First-principles data

| compound | symmetry | system | functional | remark | surface formation energy [J m-2] | measured |
|---|---|---|---|---|---|---|
| Zr4NbN4 | I4/m | (100) facet, 10.6 Å thick | hybrid DFT (HSE06) | doubtful: it includes the strain energy of another functional's geometry | 2.17 | - |
| ordered PbSn2S1.5Se1.5 | P-3m1 | (10-10) facet, 3.6 Å thick | hybrid DFT (HSE06) | doubtful: it includes the strain energy of another functional's geometry | 0.31 | - |
| Hf2AlC MAX phase | - | (11-20) facet, 8.1 Å thick | DFT (r2SCAN) | - | 2.41 | - |
| Pd5Sn | Cmme | (110) surface, 9.1 Å film | DFT (PBEsol) | - | 1.47 | - |
| Nb4Pt | C2/m | (100) surface, 19.9 Å film | DFT (r2SCAN) | - | 3.22 | - |
| CuSnSb | P3m1 | (11-20) facet, 4.0 Å thick | DFT (r2SCAN) | - | 0.48 | - |
| TaNb3Mo | P-1 | (100) facet, 10.3 Å thick | r2SCAN+SOC | doubtful: it includes the strain energy of another functional's geometry | 2.66 | - |
| Sc4SnC2Se | P-6m2 | (11-20) facet, 3.4 Å thick | hybrid DFT (HSE06) | doubtful: it includes the strain energy of another functional's geometry | 1.17 | - |
| A-type Y2O3 | P-3m1 | (10-11) surface, 22.1 Å film | r2SCAN+D3(BJ) | - | 2.32 | Y2O3 (cubic, Ia-3): mean surface energy 1.66 J/m² (surface enthalpy) |
| Ta2AlO6 | P4_2/mnm | (001) facet, 13.4 Å thick | DFT (PBEsol) | - | 1.96 | - |
| Ti6C2O | P4_2/mnm | (001) facet, 18.3 Å thick | hybrid DFT (HSE06) | doubtful: it includes the strain energy of another functional's geometry | 3.37 | - |
| SrCuBi | R3m | (11-20) facet, 6.9 Å thick | DFT (r2SCAN) | - | 0.73 | - |
| Cr2Hf2C3 | C2/m | (001) facet, 14.5 Å thick | DFT (r2SCAN) | doubtful | 1.74 | - |
| Sc2NiAl | P4/mmm | (110) facet, 11.3 Å thick | SevenNet-0 (machine-learned potential) | - | 1.19 | - |
| YZrP2 | R-3m | (10-10) surface, 8.8 Å film | DFT (r2SCAN) | - | 1.94 | - |
| Pd6NiIn5 | Immm | (001) surface, 19.4 Å film | r2SCAN+rVV10 | - | 1.11 | - |
| ordered Mg0.25Hg0.75Te | R3m | (11-20) facet, 4.6 Å thick | HSEsol | doubtful: it includes the strain energy of another functional's geometry | 0.19 | - |
| Sc5Ru4Au | P4/mmm | (110) facet, 9.1 Å thick | DFT (PBEsol) | - | 1.97 | - |
| CoPd2 | Immm | (001) facet, 16.2 Å thick | PET-OMat-S (machine-learned potential) | - | 1.67 | - |
| Zr3Rh2NiGa3 | P-62m | (10-10) facet, 18.5 Å thick | DFT (PBEsol) | - | 2.19 | - |
| IrNi | R-3m | (10-10) surface, 4.6 Å film | DFT (r2SCAN) | - | 2.76 | - |
| Hf3Ti2N5 | I4/mmm | (001) surface, 11.0 Å film | HISS | doubtful: it includes the strain energy of another functional's geometry | 1.30 | - |
| ZnHfN2 | I-42d | (110) surface, 5.0 Å film | hybrid DFT (HSE06) | - | 1.72 | - |
| CaAg3Ga3 | P2_1/m | (010) facet, 8.7 Å thick | OFR2 | doubtful: it includes the strain energy of another functional's geometry | 0.85 | - |
| Y2Te3 | Fddd | (001) facet, 12.9 Å thick | AM05 | doubtful: it includes the strain energy of another functional's geometry | 0.37 | - |
| KGaH2 | Cmcm | (001) facet, 4.5 Å thick | hybrid DFT (HSE06) | doubtful: it includes the strain energy of another functional's geometry | 0.41 | - |
| ZrTa5Ru6 | P2/m | (001) facet, 13.6 Å thick | PET-MAD-S 1.6 (machine-learned potential) | - | 2.48 | - |
| MgGa2GeN4 | I-42m | (100) facet, 9.2 Å thick | DFT (PBEsol) | - | 3.12 | - |
| TbNi2B2C | I4/mmm | (100) facet, 3.5 Å thick | DFT (PBEsol) | - | 2.37 | - |
| Pd5Ag2 | C2/c | (100) facet, 12.3 Å thick | EAM (force field) | - | 1.91 | - |
| Hf5NbFe4 | P4/mmm | (101) surface, 12.2 Å film | hybrid DFT (HSE06) | doubtful: it includes the strain energy of another functional's geometry | 2.92 | - |
| MgMnP | P4/nmm | (100) facet, 3.7 Å thick | hybrid DFT (HSE06) | doubtful: it includes the strain energy of another functional's geometry | 0.71 | - |